First-principles data

Formula & Theory & d(Lu-N) to the leaving ligand in the reactant [Å] & Total Wiberg-Mayer bond order to the dissociating ligand & Inverse compliance constant of the breaking bond [N/m] & Σq_Bader over the atoms of the leaving ligand, reactant state [e] & Unrelaxed electronic dissociation energy [kJ mol⁻¹] \\
\hline
the gas-phase reaction Lu(NEtMe)3 → Lu(NEtMe)2 + NEtMe & PBE0-D3(BJ) & 2.117 & 0.90 & 231 & -0.68 & 348 \\
gas-phase reaction Lu(NH2)3 → Lu(NH2)2 + NH2 & PBE0-D3(BJ) & 2.109 & 0.98 & 249 & -0.71 & 400 \\